Task: estimate the LAK result for interstitial C in a stack of monoclinic HfO2(010) between TiN(001) electrodes with 3.7 more O per nm² (in the electrode's outer plane at interface 1, 9.4×10¹³ per cm²) (remark: one site in one model; not checked against measurements).
Answer: formation energy at the electrode's Fermi level (against graphite) 2.16 eV